the oxygen vacancy (V_O) close to the interface of ZnO(112̄0) with amorphous Al₂O₃ (0.5 Å into the ZnO from interface 1, at a site bonded to 1 Al + 3 Zn) was studied in r2SCAN (remark: one site in one model; shallow levels aren't counted), where its charge state with minimum formation energy at the ZnO VBM equals 2 e and its stable charge state at the CBM of ZnO equals 0.00 e.